Calculated properties

crystal	space group	theory	result
Mn1 Rh1 Si2 Y1	I-4m2, #119	DFT-r2SCAN	Vzz(Y) -1.90 ×10²¹ V/m²; Y-site field-gradient asymmetry parameter 0.36; Vzz(Mn) -0.70 ×10²¹ V/m²; Mn-site field-gradient asymmetry parameter 0.40; unsigned quadrupole coupling constant (QCC) of Mn 5.62 MHz; position of the highest-frequency peak in the manganese NQR spectrum 1.64 MHz
Ba5 P1 Sb2	C2/c, #15	r2SCAN+rVV10	enthalpy of formation -1.2 eV/atom